We ran GGA-PBEsol on InAg2Sb (#47) (remark: without LO-TO splitting) and found that its highest phonon wavenumber at q = 0 (without LO–TO splitting) is 148 cm^-1.
When Ca3PtO4 (#139) is calculated with MACE-MPA-0 (machine-learned potential) (remark: without LO-TO splitting), the highest phonon wavenumber at q = 0 (without LO–TO splitting) is 653 cm^-1.
We ran r²SCAN on cubic TiC (remark: without LO-TO splitting) and found that its highest phonon wavenumber at q = 0 (without LO–TO splitting) is 513 cm^-1.
When Zr2SnS5Se (#156) (at 3 GPa) is calculated with r2SCAN+D3(BJ) (remark: without LO-TO splitting), the highest phonon wavenumber at q = 0 (without LO–TO splitting) is 368 cm^-1.